| Compound | Space group | Case | Theory | Result |
|---|---|---|---|---|
| rutile MgF2 | - | Ge incorporated on the Mg sublattice (GeMg) | DFT-r2SCAN | nearest-neighbor Ge-F distance (charge state +2) 1.81 Å; germanium displacement from the lattice site in the +2 charge state 0.00 Å; nearest-neighbor Ge-F distance (charge state -1) 2.18 Å; germanium displacement from the lattice site in the -1 charge state 0.02 Å |
| α-AlF3 | - | Ge incorporated on the Al sublattice (GeAl) | DFT-r2SCAN | nearest-neighbor Ge-F distance (charge state +1) 1.80 Å; germanium displacement from the lattice site in the +1 charge state 0.00 Å; nearest-neighbor Ge-F distance (charge state -1) 2.13 Å; germanium displacement from the lattice site in the -1 charge state 0.02 Å |
| orthorhombic YF3 | Pnma | Ge incorporated on the Y sublattice (GeY) | DD-RSH-CAM | nearest-neighbor Ge-F distance (charge state +1) 1.74 Å; germanium displacement from the lattice site in the +1 charge state 0.50 Å; nearest-neighbor Ge-F distance (charge state -1) 1.91 Å; germanium displacement from the lattice site in the -1 charge state 0.34 Å; nearest-neighbor Ge-F distance (charge state -2) 2.27 Å; germanium displacement from the lattice site in the -2 charge state 0.38 Å |